Calculated properties

- Nb2CSi (Imm2): HSE06 hybrid DFT (remark: doubtful: the cells may differ in a second way, such as a distortion that only some of them made, so their differences needn't come from the stated change) density of states N(E) averaged over approximately EF ± 0.2 eV 0.136 states/eV per atom